Simulation summary

compound	method	remark	distance to the nearest Au atom (at its lowest site) [Å]	height above the clean surface's outermost atom (at its lowest site) [Å]	Bader charge (at its lowest site) [e]	magnitude of its Hirshfeld spin moment (at its lowest site) [μB]
Zr adatom on Au(111)	r²SCAN+rVV10	the adatom is metastable, as it's lower once it enters or rearranges the surface	2.55	1.67	1.60	0.00